DFT results

Task: estimate the r2SCAN+rVV10 with PBEsol's Born charges and ε∞ result for rutile TiO2 ((001) film clamped to the lattice of SnO2, space group I-4, the ideal rutile cell's axes a ≤ b, single domain at 0 K and fixed strain) (remark: this method missed its lab check; undoped rutile TiO2 comes out much too soft).
Answer: effective out-of-plane k value over ±1 MV/cm 171, induced out-of-plane polarisation at a field of 1 MV/cm 15.02 μC/cm² and stored energy density at an out-of-plane field of 1 MV/cm 7.63 J/cm³

Q: What does r2SCAN+rVV10//rev-vdW-DF2 give for the decomposition of adsorbed SiCl3OC(CH3)(CHC(CH3)(O)) to adsorbed acetylacetonate and adsorbed SiCl3 on the silicon-terminated (011) surface of IrSi (indexed with b < a < c) (acac: acetylacetonate) (remark: the same calculation in rev-vdW-DF2 missed its lab check; a lower, chelated state may have been missed)?
A: The reaction barrier measured from the adsorbed reactant is 1.77 eV.

Q: What does RPBE//PBE0-D3(BJ) give for the gas-phase reaction SiCl2(CH3)2 → SiClCH3 + CH3Cl (remark: not checked against measurements)?
A: The ΔH_298K of reaction is 321.6 kJ mol⁻¹.

Q: What does PW6B95-D3(BJ)//ωB97X-D3(BJ) give for the product complex for the gas-phase ligand-exchange reaction MoO2F2 + Zn(C2H5)2 → MoO2(C2H5)F + Zn(C2H5)F (2S+1 = 1) (remark: not checked against measurements)?
A: The ΔH(298 K) relative to separated reactants is -94.8 kJ mol⁻¹.

Q: What does harmonic transition-state theory on RPBE//rev-vdW-DF2 give for RuO(OH)(ads) → RuO2(ads) + H(ads) on the Ru(10-15) surface?
A: The log₁₀ of the forward rate constant k_f (s⁻¹) at 200 °C is 5.9, the log₁₀ of the forward rate constant k_f (s⁻¹) at 300 °C is 7.2, the log₁₀ of the forward rate constant k_f (s⁻¹) at 400 °C is 8.1 and the log₁₀(k_−1/s⁻¹), reverse step, per site with θ = 1 for each reacting adsorbate, T = 300 °C is 3.9.

Task: estimate the transition-state theory on r2SCAN+rVV10 result for the reaction [C4H9S]* + MoOCl4 → Cl* + [C4H9S]MoOCl3* at a full inhibitor layer of butanethiol (bound by BuSH → C4H9S* + ½ H2; 5.6 per nm²), less one molecule per cell, on bare TiN(100) surface (1.78 nm² supercell, gas pressure 10 Pa) (remark: not checked against measurements; from a constrained structure, not a true saddle; the adsorbed precursor is ionized, so this holds only at about one per cell; the reference layer relaxed to a lower form; the top may be a constrained point on the way into the layer; with estimated vibrations).
Answer: base-10 logarithm of the Arrhenius A factor for reaction from the adsorbed precursor state in s⁻¹ at 400 °C 12.2 and base-10 logarithm of the unimolecular rate constant from the adsorbed state in s⁻¹ at 400 °C 8.7

Q: What does harmonic transition-state theory on rev-vdW-DF2 give for the reaction NH3* + Br* → NH2* + HBr* on Si-terminated tetragonal MoSi2(112) (remark: this method missed its lab check on barriers)?
A: The log₁₀(k_−1/s⁻¹), reverse step, per site with θ = 1 for each reacting adsorbate, T = 300 °C is 12.2.

Q: What does LAK on r2SCAN geometries give for an H atom (of a hydroxyl; nearest O at 0.981 and 1.69 Å; its O has Ga at 2.02 Å (which has 5 O), In at 2.06 Å (5 O)) at interstitial H (charge +1; as a hydroxyl; nearest metals Ga at 2.5 Å, Ga at 2.6 Å, Zn at 2.6 Å, In at 2.7 Å and Ga at 2.9 Å) in InGaZnO4 (amorphous, low density, 5.24 g/cm³) (remark: such values missed their lab check, which had only other elements; a learned potential made the glass)?
A: The quadrupolar coupling C_Q(²H) is 0.232 MHz and the electric-field-gradient (EFG) asymmetry η is 0.09.

Q: What does r2SCAN give for a regular Si-Si bond with added H and OH near the interface of SiO2 on Si(001) (model 2) (in the silicon, 1.9 Å away from interface 1) (remark: one site in one model; a lower structure may be missing; not checked against measurements)?
A: The passivation reaction energy (negative if exothermic) exchanging atoms with H2 molecules and O2 molecules (Fermi level at mid-gap of Si) is -3.37 eV and the passivation reaction energy (negative if exothermic) from H2O (Fermi level at mid-gap of Si) is -0.89 eV.

Task: estimate the transition-state theory with Eckart tunneling on PW6B95-D3(BJ)//ωB97X-D3(BJ) result for the gas-phase oxygen transfer Pt(CH3)2 + N2O → PtO(CH3)2 + N2 (remark: the same calculation in ωB97M-V missed its lab check on rates).
Answer: log10 of the high-pressure-limit rate constant (cm³ molecule⁻¹ s⁻¹) at 100 °C -27.9, log10 of the high-pressure-limit rate constant (cm³ molecule⁻¹ s⁻¹) at 200 °C -24.7, log10 of the high-pressure-limit rate constant (cm³ molecule⁻¹ s⁻¹) at 300 °C -22.5 and log10 of the high-pressure-limit rate constant (cm³ molecule⁻¹ s⁻¹) at 400 °C -21.0

Task: estimate the HSE06 on r2SCAN geometries result for glide on (10-10) with slip vector 1/3[-12-10] in cadmium(II) sulfide in P6_3mc (slip between atomic layers 2.36 Å apart, 2% in-plane biaxial compression) (remark: not checked against measurements).
Answer: unstable stacking fault energy γ_usf with relaxation only normal to the slip plane 528 mJ/m²

Task: estimate the r2SCAN+rVV10 with HSE06 band edges result for Y incorporated on the Ga sublattice (Y_Ga) in cubic gallium(III) antimonide (μ_i = μ_i(pure element) for every species) (remark: an unsure finite-size correction; not checked against measurements).
Answer: formation energy ΔE_f with the Fermi level at the center of the bandgap -0.10 eV and favoured charge state with the Fermi energy at the middle of the band gap 0.00 e

Task: estimate the harmonic transition-state theory on RPBE//rev-vdW-DF2 result for AlH(CH3)2Cl(a) + Cu(a) → Al(CH3)2Cl(a) + CuH(a) on θ-CuAl2(001) (Al-terminated) (remark: an adsorbate has partly split; the surface itself rearranges).
Answer: base-10 logarithm of the per-site forward rate constant in s⁻¹ at 200 °C and unit coverages 8.5, base-10 logarithm of the per-site forward rate constant in s⁻¹ at 300 °C and unit coverages 9.4 and base-10 logarithm of the per-site forward rate constant in s⁻¹ at 400 °C and unit coverages 9.9

Q: What does ωB97M-V//ωB97X-D3(BJ) give for the product complex for the gas-phase ligand-exchange reaction IrCl(CO)3 + Al(CH3)3 → Ir(CH3)(CO)3 + Al(CH3)2Cl (2S+1 = 1) (remark: not checked against measurements)?
A: The ΔH(298 K) relative to separated reactants is -123.2 kJ mol⁻¹.

Q: What does r2SCAN give for Ga incorporated on the Hf sublattice (Ga_Hf) in hafnium zirconate in P2_1 (chemically ordered alloy)?
A: The shortest Ga–O separation, defect charge +1 is 1.87 Å and the Ga off-site displacement, q = +1 is 0.36 Å.

Task: estimate the RPBE//r2SCAN+rVV10 result for the etch reaction LaF3(s) + NH3(g) → LaF3(NH3)(g) of bulk LaF3 in P-3c1 (remark: only r2SCAN+rVV10 has a lab check's verdict).
Answer: overall reaction energy per atom removed 1.65 eV